Calculated properties

Compound; Symmetry; Case; Theory; Remark; Result
HfZr3O8; I-42m; +0.75% biaxial strain in the (110) plane; GGA-PBEsol; -; "cell length a 5.067 angstrom; unit cell dimension c 10.43 angstrom; density ρ 7.197 g/cm³; average distance from each atom to its closest neighbor 2.065 angstrom; min. Zr–1NN distance 2.064 angstrom; distance from Zr to its farthest first-shell neighbor 2.080 angstrom"
Al1 C1 Ga1 O1; No. 156; P = 20 GPa; GGA-PBEsol; doubtful: the average over energy may be far from the value at the Fermi level itself, and can even change the other way; density of electronic states g(E) within roughly 0.2 eV on either side of the Fermi level 0.100 states/eV per atom
IrNi3Ge2Si2; Pm; +4.5% biaxial strain in the (100) plane, other dimensions held; GGA-PBE; -; "density of electronic states g(E) within roughly 0.2 eV on either side of the Fermi level 0.393 states/eV per atom; energy relative to the unstrained structure 50.47 meV/atom; ⟨σ∥⟩ (tension positive) 11.56 GPa"
B2 N1 P1; No. 156; -; r2SCAN meta-GGA; -; volume per atom 8.8 A^3/atom
L12 AuAg3; Pm-3m; -; revPBE+D3(BJ); -; "density of electronic states g(E) within roughly 0.2 eV on either side of the Fermi level 0.252 states/eV per atom; GH 43.31 GPa; modulus of elasticity (Hill average) 117.5 GPa; elastic tensor component C11 167.7 GPa; elastic tensor component C12 121.0 GPa; elastic tensor component C44 65.39 GPa"
Nb1 Ru2 Ti1; No. 123; -1.5% strain applied along the [110] axis; r2SCAN meta-GGA; -; volume per atom 15.0 A^3/atom
Ge1 Hf1 O8 Ti1 Zr1; No. 82; -; optB88-vdW; -; calculated band gap 3.15 eV
As1 B1 P1 Tl1; No. 160; -3% (11-20) biaxial strain; GGA-PBEsol; -; volume per atom 19.1 A^3/atom
Al5 In1 Sb6; No. 157; -2% (0001) biaxial strain; DFT-LDA; -; volume per atom 28.6 A^3/atom
Pt1 Si4 Ti3; No. 6; -; DFT-LDA; -; density of electronic states g(E) within roughly 0.2 eV on either side of the Fermi level 0.641 states/eV per atom
Nb5C2N3; R-3m; -; MACE-MPA-0 (machine-learned potential); -; "GH 73.06 GPa; modulus of elasticity (Hill average) 202.8 GPa; elastic tensor component C11 421.5 GPa; elastic tensor component C12 232.0 GPa; elastic tensor component C13 266.7 GPa; elastic tensor component C33 344.5 GPa"
Cd1 Mg1 O3 Zn1; No. 156; -; MACE-MPA-0+D3(BJ) (machine-learned potential); without LO-TO splitting; maximum zone-center phonon frequency (no LO-TO splitting) 587 cm^-1
Fe1 O6 Te1 Y1; No. 163; -; r2SCAN meta-GGA; -; maximum spin magnetic moment on a single atom 4.150 Bohr magnetons
CuSnO2; P4mm; -; r2SCAN meta-GGA; doubtful: it includes the strain energy of another functional's geometry; formation energy from the elements -0.92 eV atom⁻¹
NaCl-type gallium(III) antimonide; -; -; GGA-PBEsol; -; "density of electronic states g(E) within roughly 0.2 eV on either side of the Fermi level 0.554 states/eV per atom; ⟨vF⟩ 11.68 10⁵ m/s; energy relative to the Pm-3m phase -83.52 meV/atom"
Ag1 Al3 Fe2 O8; No. 160; -; PBE+U; -; "cell length a 5.850 angstrom; unit cell dimension c 15.06 angstrom"